Calculated properties

Ir2In3, (0001)-oriented film, about 11 Å thick, with Cd for the outermost In
functional: rev-vdW-DF2
vacuum work function: 4.18 eV

monoclinic IrBiP [P2_1/c, #14], (0 0 1) surface plane, 8.8 Å film
functional: mBEEF
vacuum work function: 4.76 eV

tetragonal PdNiCu [I4mm, #107], (1 1 0) surface plane, 7.5 Å film
functional: HSE06
remark: doubtful: the cells may be in different spin or electronic states, so their differences needn't come from the stated change
magnetization M: 0.34 μ_B/atom

ZrNb3Al2C2 [P3m1], (11-20) surface, 6.3 Å film
functional: r2SCAN
surface energy γ: 2.46 J m⁻²